Task: estimate the r2SCAN meta-GGA result for La2Co4Ge3P (P4mm).
Answer: mean Bader charge (La) 1.54 e, mean Bader charge (Co) -0.17 e, mean Bader charge (Ge) -0.49 e and mean Bader charge (P) -0.91 e